Simulation summary

| formula | space group | theory | remark | net magnetic moment μ [μB/atom] |
|---|---|---|---|---|
| beta-SrCN2 | No. 166 | r²SCAN | - | 0.00 |
| tetragonal Li3Au2Ga3 | No. 115 | PBEsol | - | 0.00 |
| trigonal Li4P2S6 | No. 162 | HSE06+D3 | - | 0.00 |
| tetragonal Mg2SnO4 | No. 91 | HSE06 | - | 0.00 |
| monoclinic BaSnO2 | No. 15 | r²SCAN | - | 0.00 |
| CsVTeO6 | Ima2 | r²SCAN | - | 0.00 |
| NaZnAl3As4 | P63mc | r²SCAN | - | 0.00 |
| hexagonal TiTe | No. 187 | r²SCAN | - | 0.00 |
| cubic Nb6PbBi | No. 200 | r²SCAN | - | 0.00 |
| monoclinic PbSi2O5 | No. 5 | r²SCAN | - | 0.00 |
| Cs2AgInCl6 double perovskite | - | HSE06 | - | 0.00 |
| tetragonal ZnCl2 | No. 140 | rev-vdW-DF2 | - | 0.00 |
| monoclinic Na2CdSnS4 | No. 7 | r²SCAN | - | 0.00 |
| KYI3 | P63/m | r2SCAN+rVV10 | - | 0.00 |
| monoclinic TeSeO4 | No. 4 | HSE06+D3 | - | 0.00 |
| orthorhombic W(PO4)N | No. 36 | r²SCAN | - | 0.00 |
| trigonal SrMg2Cl6 | No. 162 | r2SCAN+rVV10 | - | 0.00 |
| orthorhombic CoIrB2 | No. 26 | r²SCAN | the magnetic order is undecided | 0.00 |
| trigonal Ca5Au4Te3 | No. 164 | r2SCAN+rVV10 | - | 0.00 |
| cubic Pd2GaAl | No. 225 | r²SCAN | - | 0.00 |
| cubic BaPdH3 | No. 221 | PBE | - | 0.00 |
| AlPO4 | Cmmm | HSE06 | - | 0.00 |
| tetragonal KTlPb2Te4 | No. 121 | r²SCAN | - | 0.00 |
| tetragonal AuI | No. 141 | r2SCAN+D4 | - | 0.00 |